Compound, Symmetry, Theory, Remark, Mixing energy relative to AgGaO₂ and LiGaO₂ in the R3̄m structure [meV per atom]
LiAg2Ga3O6, C2/m, SevenNet-l3i5 (machine-learned potential), doubtful: the cell and its end members may not have kept one structure, 70.22